{"formula": "ordered Bi₂Te₁.₅Se₁.₅", "case": "free-standing 2D crystal, +2.25% biaxial strain in its plane", "xc": "HSE06@PBE", "ionization potential [eV]": 6.04}
{"formula": "ordered GeS₀.₅Se₀.₅", "case": "free-standing 2D crystal, +1.5% biaxial strain in its plane", "xc": "PBEsol", "ionization potential [eV]": 4.63}